First-principles data

crystal  symmetry  method  heat of formation [eV per atom]
PbWS2Se2  P-3m1  rev-vdW-DF2  -0.12